Simulation summary

## Ag$_4$ClI$_3$ (Cm, no. 8), at 0.5 GPa
GFN1-xTB (tight binding) results
volume per atom: 33.6 Å3/atom